Computed values

Pb7S2Se2Te3 (space group P-1, #2), (110) facet, 8.5 Å film by r2SCAN+rVV10 -> ionization potential 4.9 eV
Rb2MgCdF6 (space group Fm-3m), (110) surface, 6.0 Å film by DFT-r2SCAN -> ionization potential 7.2 eV
MgCdSSe (space group Pmn21), (100) surface, 10.4 Å film by r2SCAN+D3(BJ) -> ionization potential 6.3 eV
Cs2TlSb (space group Imm2), (100) surface, 13.8 Å film by r2SCAN+D3(BJ)-ATM+SOC -> ionization potential 2.1 eV